- thermal ALD of rhodium films on the (111) surface of rhodium from successive pulses of (η5-C5H5)Rh(CO)2, NH3 and H2, doses: 10 Pa for 2 s then 100 Pa for 10 s then 100 Pa for 10 s, with 5 s purges: a mean-field microkinetic model on RPBE//rev-vdW-DF2 (worse than guessing on published processes) (remark: this model missed its lab check; the model has no sink for the precursor's carbon, so any that stays limits growth; near this end, may be a numerical spike) lowest temperature of the ALD window (scanned from 50 to 400 °C) 75 °C
- wurtzite GaN with Sr on 12.5% of the cation sites and Ti on 12.5% of the cation sites, stress-free, one quasi-random Ga36Sr6Ti6N48 cell: r2SCAN+rVV10 mean Bader charge of Ga 1.64 e, mean Bader charge of Ti 2.03 e, mean Bader charge of Sr 1.44 e, mean Bader charge of N -1.66 e
- Br atom transfer from adsorbed TiBr4 to the Si-terminated C54-TiSi2(111) surface, leaving TiBr3*: RPBE//rev-vdW-DF2 (remark: this method puts whole depositions too far uphill) reaction energy (each species adsorbed separately) -0.25 eV
- methylated amorphous SiO2 with 2.8 × 10¹⁴ Si-CH3/cm² and 1.4 × 10¹⁴ OH/cm² (SiOCH model), iodoethane adsorbed, 1.45 nm² periodic slab, gas held at 10 Pa: transition-state theory on rev-vdW-DF2//r2SCAN+rVV10 (remark: not checked against measurements; one patch of a glass that a learned potential made; the slab may have a lower form) log10 of the equilibrium fractional coverage by the intact molecule, ignoring reactions (250 °C) -8.3